Computed values

[SevenNet-l3i5 (machine-learned potential)] Sn2BaRb2Se4 (C2/m, #12), (100)-oriented surface, 8.1-Å-thick slab: surface energy = 0.11 J/m²
[BLYP] FeIr2Pt (I-4m2), (100) surface, 3.8 Å film (remark: doubtful: it includes the strain energy of another functional's geometry): surface energy = 1.85 J/m²